Simulation summary

[r2SCAN] LuKTe2 in R-3m: ΔEf = -1.59 eV/atom
[HSE06] KNa2Au3SbP in R3m: ΔEf = -0.46 eV/atom
[r2SCAN] K2NaOI in P4/mmm: ΔEf = -1.48 eV/atom
[r2SCAN] Ag4C2S3O3 in Pm: ΔEf = -0.42 eV/atom
[PET-OMat-S (machine-learned potential)] VNbZr2N4 in Pmm2: ΔEf = -1.33 eV/atom
[LDA] TiNa2Cl6 in P-3m1: ΔEf = -1.85 eV/atom
[PBEsol] Zn2AuBa in R-3m: ΔEf = -0.37 eV/atom
[r2SCAN] AuAg2Li3F6 in C2/m: ΔEf = -2.11 eV/atom
[WC] NbLi3Se3Te in R3m: ΔEf = -0.88 eV/atom
[PBEsol+D3(BJ)] MgZnSi2As4 in Pc: ΔEf = -0.15 eV/atom
[HSE06] ZnYSn2 in I4/mmm: ΔEf = -0.45 eV/atom
[optB88-vdW] BaGe2O5 in C2/c (remark: doubtful: it includes the strain energy of another functional's geometry): ΔEf = -2.08 eV/atom
[PBEsol] K3WS4 in I-43m: ΔEf = -0.95 eV/atom
[RPA@r²SCAN] Y2C in P-3m1: ΔEf = -0.41 eV/atom
[PBEsol] ordered GaAs0.8Sb0.2 in R3m: ΔEf = -0.25 eV/atom
[SevenNet-0 (machine-learned potential)] ZrAs in P63mc (remark: doubtful: it relaxed to a cell whose proportions differ from the given one's by over 8%): ΔEf = -0.42 eV/atom